crystal  case  method  remark  result
the reaction Ir(MeCp)(cod)* → Ir(cod)* + (MeCp)* on Ir(211)  cod: 1,5-cyclooctadiene  harmonic transition-state theory on optB88-vdW//rev-vdW-DF2  the same calculation in rev-vdW-DF2 missed its lab check on barriers; an adsorbate's ring lies on the surface, and has nearly left its metal  log10 of the forward rate coefficient in s⁻¹ at 200 °C 9.3; log10 of the forward rate coefficient in s⁻¹ at 300 °C 9.9; log10 of the forward rate coefficient in s⁻¹ at 400 °C 10.4
decomposition of *(CH3)2NNH2 to *N(CH3)2 and *NH2 on CO-modified Mo(110) (CO coverage 10.7 nm⁻²)  1.12 nm² of surface per periodic cell  harmonic transition-state theory on RPBE//rev-vdW-DF2  may be too fast, as any rise to the separated fragments isn't counted; the reactant is unbound in this method, so this means little  log10 of the forward rate coefficient in s⁻¹ at 200 °C 4.1; log10 of the forward rate coefficient in s⁻¹ at 300 °C 5.8; log10 of the forward rate coefficient in s⁻¹ at 400 °C 7.0
the reaction Ru(CH2CHCHCH2)(PhEt)* → Ru(CH2CHCHCH2)* + PhEt* on Ru(0001) precovered with 7.5 O per nm²  1.59 nm² cell, PhEt: ethylbenzene  harmonic transition-state theory on r²SCAN+rVV10//rev-vdW-DF2  the same calculation in rev-vdW-DF2 missed its lab check on clean surfaces' barriers; an adsorbate's ring lies on the surface, and has nearly left its metal; an adsorbed state may be short-lived; the saddle is mainly another motion than the bond's breaking; may be too fast, as any rise to the separated fragments isn't counted  log10 of the forward rate coefficient in s⁻¹ at 200 °C 12.4; log10 of the forward rate coefficient in s⁻¹ at 300 °C 12.5; log10 of the forward rate coefficient in s⁻¹ at 400 °C 12.6
the reaction HfNF* + H* → HfN* + HF* on Hf/N-terminated HfN(100)  -  harmonic transition-state theory on optB88-vdW//rev-vdW-DF2  the same calculation in rev-vdW-DF2 missed its lab check on barriers; freeing the products takes more than this barrier; a lower minimum lies just before the saddle; only an estimate, as no saddle converged; a reactant or product has no intact minimum  log10 k<sub>fwd</sub> (s⁻¹ per site, unit coverages) at 200 °C -16.8; log10 k<sub>fwd</sub> (s⁻¹ per site, unit coverages) at 300 °C -11.5; log10 k<sub>fwd</sub> (s⁻¹ per site, unit coverages) at 400 °C -7.8
reaction W((CH3)3CN)2(N(CH3)2)2* → W((CH3)3CN)(N(CH3)2)2* + (CH3)3CN* on Si-terminated tetragonal WSi2(112)  -  harmonic transition-state theory on RPBE//rev-vdW-DF2  -  log10 of the forward rate coefficient in s⁻¹ at 200 °C -10.6; log10 of the forward rate coefficient in s⁻¹ at 300 °C -6.5; log10 of the forward rate coefficient in s⁻¹ at 400 °C -3.7; log10 of the reverse rate constant in s⁻¹ at 300 °C, per site at unit coverages -16.4; log₁₀ of the surface reaction probability per collision from the gas phase at 300 °C -30.5
cleavage of AlH(CH<sub>3</sub>)* into Al(CH<sub>3</sub>)* + H* on a D0₂₃ ZrAl<sub>3</sub>(110) slab terminated by Al  -  harmonic transition-state theory on optB88-vdW//rev-vdW-DF2  the same calculation in rev-vdW-DF2 missed its lab check on barriers  log10 of the forward rate coefficient in s⁻¹ at 200 °C 11.2; log10 of the forward rate coefficient in s⁻¹ at 300 °C 11.7; log10 of the forward rate coefficient in s⁻¹ at 400 °C 12.0; log10 of the reverse rate constant in s⁻¹ at 300 °C, per site at unit coverages 12.0
the reaction Al(iPr-amd)(C2H5)* → Al(iPr-amd)* + C2H5* on Al/Cu-terminated θ-CuAl2(101)  iPr-amd: N,N'-diisopropylacetamidinate  harmonic transition-state theory on optB88-vdW//rev-vdW-DF2  the same calculation in rev-vdW-DF2 missed its lab check on barriers  log10 of the forward rate coefficient in s⁻¹ at 200 °C 4.1; log10 of the forward rate coefficient in s⁻¹ at 300 °C 5.7; log10 of the forward rate coefficient in s⁻¹ at 400 °C 6.9; log10 of the reverse rate constant in s⁻¹ at 300 °C, per site at unit coverages 8.0
the reaction Al(Me-amd)(CH3)2* → Al(CH3)2* + Me-amd* on Al-terminated Ni2Al3(10-11)  Me-amd: N,N'-dimethylacetamidinate  harmonic transition-state theory on rev-vdW-DF2  this method missed its lab check on barriers  log10 of the forward rate coefficient in s⁻¹ at 200 °C 7.7; log10 of the forward rate coefficient in s⁻¹ at 300 °C 8.8; log10 of the forward rate coefficient in s⁻¹ at 400 °C 9.5; log10 of the reverse rate constant in s⁻¹ at 300 °C, per site at unit coverages 6.8; log₁₀ of the surface reaction probability per collision from the gas phase at 300 °C 0.0
reaction Ni(Me-amd)2* → Ni(CH3NC(CH3)NCH2)(Me-amd)* + H* on Ni/Si-terminated NiSi(111) precovered with 7.8 Ni per nm²  1.54 nm² cell, Me-amd: N,N'-dimethylacetamidinate  harmonic transition-state theory on rev-vdW-DF2  this method missed its lab check on clean surfaces' barriers; the surface itself rearranges; may be too fast, as any rise to the separated fragments isn't counted  log10 of the forward rate coefficient in s⁻¹ at 200 °C 4.5; log10 of the forward rate coefficient in s⁻¹ at 300 °C 5.6; log10 of the forward rate coefficient in s⁻¹ at 400 °C 6.4; log₁₀ of the surface reaction probability per collision from the gas phase at 300 °C 0.0
the reaction CHNH2* → NH2* + CH* on Si/Ti-terminated Ti5Si3(0001)  -  harmonic transition-state theory on RPBE//rev-vdW-DF2  the program warned about an electronic state  log10 of the forward rate coefficient in s⁻¹ at 200 °C 7.4; log10 of the forward rate coefficient in s⁻¹ at 300 °C 8.6; log10 of the forward rate coefficient in s⁻¹ at 400 °C 9.4; log10 of the reverse rate constant in s⁻¹ at 300 °C, per site at unit coverages -1.6
reaction Si3H8* → SiH3SiH2* + SiH3* on Si-terminated CoSi2(111) precovered with 3.4 acac per nm²  1.49 nm² cell, acac: acetylacetonate  harmonic transition-state theory on optB88-vdW//rev-vdW-DF2  the same calculation in rev-vdW-DF2 missed its lab check on clean surfaces' barriers; the layer has a lower arrangement that the search missed; the barrier may be too low, as DFT didn't follow the whole path  log10 of the forward rate coefficient in s⁻¹ at 200 °C -1.1; log10 of the forward rate coefficient in s⁻¹ at 300 °C 1.0; log10 of the forward rate coefficient in s⁻¹ at 400 °C 2.5; log10(reaction probability per collision from the gas) at 300 °C, site blocking by the layer ignored -11.2
reaction Hf(CH3)Cp2* → HfCp2* + CH3* on Si-terminated HfSi(210) (axes b < c < a)  -  harmonic transition-state theory on optB88-vdW//rev-vdW-DF2  the same calculation in rev-vdW-DF2 missed its lab check on barriers  log10 of the forward rate coefficient in s⁻¹ at 200 °C 3.6; log10 of the forward rate coefficient in s⁻¹ at 300 °C 5.3; log10 of the forward rate coefficient in s⁻¹ at 400 °C 6.5; log10 of the reverse rate constant in s⁻¹ at 300 °C, per site at unit coverages 13.0